DFT results

We ran r2SCAN on the yttrium-fluorine pair (Y_Hf–F_i) in monoclinic hafnium oxide (charge -2, atom: F with 2 Hf at 2.18 to 2.26 Å, 7 O at 2.32 to 2.78 Å and 1 Y at 2.43 Å, part of the defect) and found that its net Bader charge on F in the ground state is -0.80 e.